Simulation summary

* K3Sc2USe6 [C2/m]: r2SCAN+rVV10 distance to the next valence band of its spin 0.00 eV